First-principles data

1. Ga2Cu2ZrY in P-6m2: PBEsol ΔH_f -0.5 eV atom⁻¹
2. CoMnTiGe in F-43m: r²SCAN ΔH_f -0.3 eV atom⁻¹
3. GaZrHf in P4/nmm: HSE06 ΔH_f -0.4 eV atom⁻¹
4. HgZnBeTe3 in Cc: PBEsol ΔH_f -0.3 eV atom⁻¹